DFT results

the Ti4HfN5(001) surface in Immm, #71 (15.1 Å thick layer) was studied in PBEsol, where its average nearest-neighbor distance ⟨d_NN⟩ equals 2.065 Å, its extent of the slab's atomic coordinates along the surface normal equals 13.58 Å and its shortest interatomic distance d_min equals 1.988 Å.